| compound | space group | method | remark | result | experiment |
|---|---|---|---|---|---|
| MnGa2Cl8 | Pc | r²SCAN+U+rVV10 | the magnetic order is undecided | maximum on-site magnetic moment 4.49 μ_B; saturation magnetisation μ_0M_s 0.21 T; E(lowest non-FM order) − E(FM) 0.0 meV per magnetic atom | - |
| Zn2CoO4 | I-42d | r²SCAN+U | - | maximum on-site magnetic moment 3.00 μ_B; saturation magnetisation μ_0M_s 0.00 T; E(lowest non-FM order) − E(FM) -48.6 meV per magnetic atom | - |
| Ti2Fe2Co2SnGe | P4mm | DFT (r2SCAN) | - | maximum on-site magnetic moment 1.61 μ_B; saturation magnetisation μ_0M_s 0.00 T; Fermi-level spin polarization magnitude 0.00 %; E(lowest non-FM order) − E(FM) -60 meV per magnetic atom | - |
| MgCoTe3 | No. 4 | r²SCAN+rVV10 | the magnetic order is undecided | maximum on-site magnetic moment 1.28 μ_B; saturation magnetisation μ_0M_s 0.09 T; Fermi-level spin polarization magnitude 100 %; E(lowest non-FM order) − E(FM) 0.0 meV per magnetic atom | - |
| MnGaVO4(AsO4) | No. 1 | hybrid DFT (HSE06) | the magnetic order is undecided | maximum on-site magnetic moment 3.15 μ_B; saturation magnetisation μ_0M_s 0.23 T | - |
| Li2TcI6 | No. 162 | DFT (r2SCAN) | - | maximum on-site magnetic moment 2.21 μ_B; saturation magnetisation μ_0M_s 0.00 T; E(lowest non-FM order) − E(FM) -30.6 meV per magnetic atom | - |
| CuRh2O6 | No. 58 | r²SCAN+U+rVV10 | - | maximum on-site magnetic moment 0.88 μ_B; saturation magnetisation μ_0M_s 0.00 T; E(lowest non-FM order) − E(FM) -17 meV per magnetic atom | - |
| CrO2 | I-42d | r²SCAN+U | - | maximum on-site magnetic moment 1.65 μ_B; saturation magnetisation μ_0M_s 0.46 T; Fermi-level spin polarization magnitude 100 %; E(lowest non-FM order) − E(FM) 22 meV per magnetic atom | CrO2 (P42/mnm): saturation magnetisation 0.647 T (298 K) |
| Ba3MnIr3O14 | No. 8 | DFT (r2SCAN) | - | maximum on-site magnetic moment 2.61 μ_B; saturation magnetisation μ_0M_s 0.00 T; Fermi-level spin polarization magnitude 0.00 %; E(lowest non-FM order) − E(FM) -16 meV per magnetic atom | - |
| LuFe4Si2 | No. 65 | DFT (r2SCAN) | - | maximum on-site magnetic moment 2.47 μ_B; saturation magnetisation μ_0M_s 1.05 T; Fermi-level spin polarization magnitude 45 % | - |
| Bi2MnSnS6 | No. 58 | r²SCAN+rVV10 | - | maximum on-site magnetic moment 4.14 μ_B; saturation magnetisation μ_0M_s 0.00 T; Fermi-level spin polarization magnitude 0.00 %; E(lowest non-FM order) − E(FM) -33 meV per magnetic atom | - |
| Sr2RuNbO6 | I4122 | DFT (r2SCAN) | the magnetic order is undecided | maximum on-site magnetic moment 0.61 μ_B; saturation magnetisation μ_0M_s 0.09 T; Fermi-level spin polarization magnitude 100 %; E(lowest non-FM order) − E(FM) 2.2 meV per magnetic atom | - |
| Gd2Zn2O5 | No. 62 | DFT (r2SCAN) | - | maximum on-site magnetic moment 6.84 μ_B; saturation magnetisation μ_0M_s 0.00 T; E(lowest non-FM order) − E(FM) -2 meV per magnetic atom | - |
| CrGa4Ge | C2/m | DFT (r2SCAN) | - | maximum on-site magnetic moment 1.35 μ_B; E(lowest non-FM order) − E(FM) -16 meV per magnetic atom | - |
| Mn3Zn2Ge5 | No. 63 | DFT (r2SCAN) | - | maximum on-site magnetic moment 3.66 μ_B; saturation magnetisation μ_0M_s 0.00 T; Fermi-level spin polarization magnitude 0.00 %; E(lowest non-FM order) − E(FM) -52 meV per magnetic atom | - |
| NdTiTe3 | No. 11 | r²SCAN+rVV10 | 4f moments left out | maximum on-site magnetic moment 1.14 μ_B; saturation magnetisation μ_0M_s 0.01 T; Fermi-level spin polarization magnitude 50 %; E(lowest non-FM order) − E(FM) -57 meV per magnetic atom | - |